Simulation summary

According to HSE06, CsNaHgSe₂ (I4̄m2) has a calculated smallest valence-to-conduction band gap at the same k-point of 1.391 eV. According to r2SCANh, CaCuN (P4₂/mmc) has a calculated smallest valence-to-conduction band gap at the same k-point of 1.255 eV. According to LDA, MgZn₃SSe₃ (Cm) has an average volume per atom of 22.3 Å^3/atom. At the PBEsol level, In₂GaAlSb₄ (P4̄m2) shows a single-crystal elastic constant C44 of 30.37 GPa, a Poisson's ratio (Hill) of 0.282, a hardness (Vickers, empirical estimate) of 3.547 GPa, a vL (polycrystal) of 3.811 km s⁻¹, a polycrystalline transverse sound velocity of 2.099 km s⁻¹ and a θD^el of 220.2 K.